Crystal	Space group	Case	Theory	Mean density of states in a window of roughly ±0.4 eV centred on EF [states/eV per atom]
YbNi2B2C	I4/mmm	substitutional germanium on the carbon site (Ge_C), 1 in 5	r²SCAN+SOC	1.558
intermetallic PdAu2Ag5	Pbam	-	PBEsol	0.295